Within r2SCAN, Cs2WO2S2 [C2/c] (-2.25% biaxial strain in the (001) plane) is found to have an energy relative to the unstrained cell of 3.115 meV/atom and a mean in-plane stress, positive in tension of -0.801 GPa.
Ag5Sn [R32] (+3.6% biaxial strain in the (10-10) plane) was studied in PET-OMAD-S (machine-learned potential), where its energy relative to the unstrained cell equals 16.93 meV/atom and its mean in-plane stress, positive in tension equals 4.375 GPa.
Within r2SCAN, BeMg3SeTeS2 [Cm] (-1.6% uniaxial strain along [010]) is found to have an energy relative to the unstrained cell of 1.220 meV/atom and a uniaxial stress, positive in tension of -1.045 GPa.
Within MEAM (force field), Al [Fm-3m] (-3.6% uniaxial strain along [111], other dimensions held) is found to have an energy relative to the unstrained cell of 8.854 meV/atom and a uniaxial stress, positive in tension of -4.976 GPa.
LaCu2InO4 [P-3m1] (+1.5% biaxial strain in the (0001) plane) was studied in OFR2, where its energy relative to the unstrained cell equals 2.846 meV/atom and its mean in-plane stress, positive in tension equals 2.291 GPa.
Within PET-OMAD-S (machine-learned potential), Cu4AlGaS6 [Cm] (+2.4% biaxial strain in the (001) plane) is found to have an energy relative to the unstrained cell of 9.294 meV/atom and a mean in-plane stress, positive in tension of 3.435 GPa.
In4Al2PSb5 [P3m1] (+3% biaxial strain in the (0001) plane, other dimensions held) was studied in r²SCAN+SOC, where its energy relative to the unstrained cell equals 19.44 meV/atom and its mean in-plane stress, positive in tension equals 3.073 GPa.
MgScCu4 [F-43m] (-2% uniaxial strain along [111]) was studied in SevenNet-l3i5 (machine-learned potential), where its energy relative to the unstrained cell equals 2.204 meV/atom and its uniaxial stress, positive in tension equals -2.406 GPa.
TiSi4TaC6 [P3m1] (+2.4% biaxial strain in the (10-10) plane) was studied in PBEsol, where its energy relative to the unstrained cell equals 17.38 meV/atom and its mean in-plane stress, positive in tension equals 9.934 GPa.
Hg4Zn2S3Se3 [P3m1] (-2.25% biaxial strain in the (0001) plane, other dimensions held) was studied in Stillinger-Weber (force field), where its energy relative to the unstrained cell equals 12.18 meV/atom and its mean in-plane stress, positive in tension equals -3.576 GPa.
Within r2SCAN, Sn4STe3 [R-3m] (+2% uniaxial strain along [11-20], other dimensions held) is found to have an energy relative to the unstrained cell of 2.826 meV/atom and a uniaxial stress, positive in tension of 1.506 GPa.
2H-tungsten(IV) telluride [P6_3/mmc] (+2.4% biaxial strain in the (0001) plane) was studied in rVV10, where its energy relative to the unstrained cell equals 12.77 meV/atom and its mean in-plane stress, positive in tension equals 3.108 GPa.
MgZn2N2 [P-3m1] (+1% biaxial strain in the (0001) plane) was studied in PBEsol+D3, where its energy relative to the unstrained cell equals 2.271 meV/atom and its mean in-plane stress, positive in tension equals 3.186 GPa.
Within CHGNet 0.3.0 (machine-learned potential), NaCl-type indium monophosphide (+1% biaxial strain in the (110) plane, other dimensions held) is found to have an energy relative to the unstrained cell of 3.478 meV/atom and a mean in-plane stress, positive in tension of 2.372 GPa.
chalcopyrite-type zinc germanium diphosphide (+3.6% biaxial strain in the (001) plane) was studied in PBEsol, where its energy relative to the unstrained cell equals 18.58 meV/atom and its mean in-plane stress, positive in tension equals 4.207 GPa.
Within LAK, BeZnS2 [P-4m2] (+1.5% uniaxial strain along [001]) is found to have an energy relative to the unstrained cell of 0.880 meV/atom and a uniaxial stress, positive in tension of 1.424 GPa.
Within vdW-DF2, InAlP2 [P-4m2] (+3% biaxial strain in the (001) plane, other dimensions held) is found to have an energy relative to the unstrained cell of 17.49 meV/atom and a mean in-plane stress, positive in tension of 3.589 GPa.
Within HSE06, VPd3 [Pm-3m] (+1.5% uniaxial strain along [111]) (remark: not the ground state; doubtful) is found to have an energy relative to the unstrained cell of 2.406 meV/atom and a uniaxial stress, positive in tension of 3.343 GPa.
Within r2SCAN, BiGaO3 [Cm] (-1% biaxial strain in the (001) plane) is found to have an energy relative to the unstrained cell of 1.941 meV/atom and a mean in-plane stress, positive in tension of -2.370 GPa.
Rb4HClBr2 [P2/m] (-3% uniaxial strain along [001], other dimensions held) was studied in CHGNet 0.3.0+D3(BJ) (machine-learned potential), where its energy relative to the unstrained cell equals 2.391 meV/atom and its uniaxial stress, positive in tension equals -0.687 GPa.
Within r2SCAN, RuCo2NiSi8 [P4/mmm] (+3% biaxial strain in the (001) plane) (remark: doubtful) is found to have an energy relative to the unstrained cell of 9.486 meV/atom.
Cd2Zn4S3Se3 [P3m1] (+0.5% biaxial strain in the (10-10) plane) was studied in Stillinger-Weber (force field), where its energy relative to the unstrained cell equals 0.441 meV/atom and its mean in-plane stress, positive in tension equals 0.625 GPa.
Within PET-MAD-S 1.6+D3(BJ) (machine-learned potential), weberite-type La3TaO7 (-3% uniaxial strain along [010], other dimensions held) is found to have an energy relative to the unstrained cell of 6.994 meV/atom and a uniaxial stress, positive in tension of -5.228 GPa.
KNa2ZnH5 [Immm] (-0.5% biaxial strain in the (001) plane) was studied in PBEsol, where its energy relative to the unstrained cell equals 0.143 meV/atom and its mean in-plane stress, positive in tension equals -0.363 GPa.